orthorhombic Ti$_3$Nb$_3$Rh$_4$Cu$_4$Al$_2$ (Fmm2) by mBEEF (remark: doubtful: it includes the strain energy of another functional's geometry) -> energy of mixing from Ti3Rh2Cu2Al and Nb3Rh2Cu2Al in the Pmm2 structure -1.973 meV/atom